Task: estimate the DFT (r2SCAN) result for Y3PBi2 (10-10) [P-3m1, #164] (d_slab = 10.9 Å).
Answer: vacuum work function 3.35 eV

Task: estimate the hybrid DFT (HSE06) result for AlZnNi4Zr2 (10-10) [P-3m1, #164] (d_slab = 14.1 Å).
Answer: vacuum work function 3.68 eV

Q: What does DFT (r2SCAN) give for AgLa2Si2 (010) [C2/m, #12] (d_slab = 6.6 Å)?
A: The vacuum work function is 3.32 eV.

Task: estimate the DFT (r2SCAN) result for AlCo2W (110) [P4/mmm, #123] (d_slab = 9.6 Å).
Answer: vacuum work function 4.73 eV